TiVMo6 in P4/mmm, No. 123 was studied in DFT-PBEsol, where its lowest zone-center optical phonon frequency (negative if imaginary) equals 152.0 1/cm, its 300 K lattice-scattering resistivity in the basal plane equals 5.722 μΩ·cm, its phonon resistivity ρph parallel to c at room temperature equals 5.635 μΩ·cm, its EPC constant λ equals 0.283 and its 300 K electron mean free path equals 13.59 nm. Within DFT-r2SCAN, B2 CoGa in Pm-3m (+2.25% shear strain between [001] and [110]) is found to have a lowest zone-center optical phonon frequency (negative if imaginary) of 231.2 1/cm.